First-principles data

At the optB88-vdW level, tetragonal Ag3AuAl4 (I4mm, #107) (remark: doubtful: it includes the strain energy of another functional's geometry) shows a formation energy of -0.14 eV per atom.
According to TPSS, rhombohedral Ge5C3 (R3m, #160) (remark: doubtful: it includes the strain energy of another functional's geometry) has a formation energy of 0.46 eV per atom.
At the RPA@r2SCAN level, rhombohedral CaTlSeCl (R3m, #160) shows a formation energy of -1.73 eV per atom.
According to DFT-LDA, tetragonal RbKCa2P2 (P4mm, #99) (remark: doubtful: it includes the strain energy of another functional's geometry) has a formation energy of -0.83 eV per atom.
According to SCAN, tetragonal Ba2Ag2SeTeF2 (P4mm, #99) (remark: doubtful: it includes the strain energy of another functional's geometry) has a formation energy of -2.22 eV per atom.
According to BEEF-vdW, rhombohedral Cd3SnS3Se (R3m, #160) (remark: doubtful: it includes the strain energy of another functional's geometry) has a formation energy of -0.50 eV per atom.
At the DFT (PBEsol) level, orthorhombic BaMgLa2O5 (Immm, #71) shows a formation energy of -3.11 eV per atom.
According to optB88-vdW, Al2SSe2 (Cc) (remark: doubtful: it includes the strain energy of another functional's geometry) has a formation energy of -1.05 eV per atom.
At the DFT-LDA level, wurtzite BeSe (P63mc, #186) shows a formation energy of -0.82 eV per atom.
At the r2SCAN meta-GGA level, tetragonal Sc2NiTl (P4/mmm, #123) shows a formation energy of -0.42 eV per atom.
At the SCAN level, hexagonal BaPtCu4 (P-6m2, #187) shows a formation energy of -0.20 eV per atom.
At the OFR2 level, monoclinic Sn2Sb2Te5 (Cm, #8) (remark: doubtful: it includes the strain energy of another functional's geometry) shows a formation energy of -0.15 eV per atom.
At the DFT (PBEsol) level, K7NaSe4 (P-43m) shows a formation energy of -1.06 eV per atom.
According to HSE06+D3(BJ), monoclinic BiOI (C2/m, #12) has a formation energy of -1.04 eV per atom.
According to r2SCAN+D3(BJ), rhombohedral HfPt2Te6 (R-3, #148) has a formation energy of -0.50 eV per atom.
At the r2SCAN meta-GGA level, MnV2O4 (Fd-3m) (remark: not the ground state) shows a formation energy of -2.45 eV per atom.